Calculated properties

* Al2Sc (space group Fd-3m, cubic), Sc_{Al} defect: r2SCAN + dilute-defect thermodynamics (remark: not checked against measurements) apparent defect formation energy at 300 °C, stoichiometric composition 1.59 eV, E_f^eff (300 °C, 0.2 at.% excess Al) 3.18 eV, E_f^eff (300 °C, 0.2 at.% excess Sc) 0.00 eV
* AuAl2 (space group Fm-3m), interstitial Al, in an open site, not as a dumbbell, lowest such form found: r2SCAN + dilute-defect thermodynamics (remark: not checked against measurements) apparent defect formation energy at 300 °C, stoichiometric composition 1.49 eV, E_f^eff (300 °C, 0.2 at.% excess Al) 1.02 eV, E_f^eff (300 °C, 0.2 at.% excess Au) 1.96 eV
* dipalladium silicide (space group P-62m, hexagonal), V_{Si} defect, mult. 1, site sym. -62m: PBEsol + dilute-defect thermodynamics (remark: the same calculation in r2SCAN missed its lab check on diffusion in compounds; the crystal distorts easily, so it may depend on the cell) apparent defect formation energy at 300 °C, stoichiometric composition 1.92 eV, E_f^eff (300 °C, 0.2 at.% excess Pd) 0.74 eV, E_f^eff (300 °C, 0.2 at.% excess Si) 2.72 eV
* AuAl (space group P21/m, monoclinic), Au_{i} defect, Au-Al split interstitial on the Al site, lowest-energy configuration found, cell with β = 92°: RPBE + dilute-defect thermodynamics (remark: not checked against measurements) apparent defect formation energy at 300 °C, stoichiometric composition 1.72 eV, E_f^eff (300 °C, 0.2 at.% excess Al) 2.07 eV, E_f^eff (300 °C, 0.2 at.% excess Au) 1.16 eV
* Al8Mo3 (space group C2/m, monoclinic), V_{Mo} defect, Wyckoff multiplicity 4, point symmetry Cs, monoclinic angle β = 101°: PBEsol + dilute-defect thermodynamics (remark: the same calculation in r2SCAN missed its lab check on diffusion in compounds) apparent defect formation energy at 300 °C, stoichiometric composition 2.01 eV, E_f^eff (300 °C, 0.2 at.% excess Al) 0.67 eV, E_f^eff (300 °C, 0.2 at.% excess Mo) 3.25 eV
* titanium disilicide (space group Fddd, orthorhombic), Si_{i} defect, in an interstitial hole, non-split, lowest formation energy among the sites found, lattice parameters in the order c > b > a: PBEsol + dilute-defect thermodynamics (remark: not checked against measurements) apparent defect formation energy at 300 °C, stoichiometric composition 2.55 eV, E_f^eff (300 °C, 0.2 at.% excess Si) 1.60 eV, E_f^eff (300 °C, 0.2 at.% excess Ti) 3.39 eV
* Cu3Al (space group Pmmn, orthorhombic), Cu_{Al} defect, in the setting with a < b: r2SCAN + dilute-defect thermodynamics (remark: not checked against measurements) apparent defect formation energy at 300 °C, stoichiometric composition 0.37 eV, E_f^eff (300 °C, 0.2 at.% excess Al) 0.72 eV, E_f^eff (300 °C, 0.2 at.% excess Cu) 0.02 eV
* hafnium monosilicide (space group Pnma, orthorhombic), V_{Hf} defect: PBEsol + dilute-defect thermodynamics (remark: the same calculation in r2SCAN missed its lab check on diffusion in compounds) apparent defect formation energy at 300 °C, stoichiometric composition 2.34 eV, E_f^eff (300 °C, 0.2 at.% excess Hf) 4.69 eV, E_f^eff (300 °C, 0.2 at.% excess Si) 0.84 eV